CdAg3 (C2/m) by RPA@r2SCAN => ΔE (vs. Pm-3m phase) 15.07 meV per atom